Calculated properties

compound	case	method	remark	avg. phonon-defect relaxation rate 1/τ_def (f = 2 THz) [ns⁻¹]	avg. phonon-defect relaxation rate 1/τ_def (f = 3 THz) [ns⁻¹]	avg. phonon-defect relaxation rate 1/τ_def (f = 4 THz) [ns⁻¹]	avg. phonon-defect relaxation rate 1/τ_def (f = 6 THz) [ns⁻¹]	avg. phonon-defect relaxation rate 1/τ_def (f = 8 THz) [ns⁻¹]	avg. phonon-defect relaxation rate 1/τ_def (f = 12 THz) [ns⁻¹]
4H-silicon carbide	substitutional Ga impurity at the C site (Ga(C)), 4H, on C(h), q = 0, 2S = 1, n_def = 1 × 10^20 cm^-3	HSE06 (partly with r2SCAN force constants) + T-matrix and Boltzmann transport	the same calculation in r2SCAN missed its lab check; leaves out scattering by the defect's spin or reorientation; rough, as its electronic state depends on the k-points	4.8	80	340	240	190	140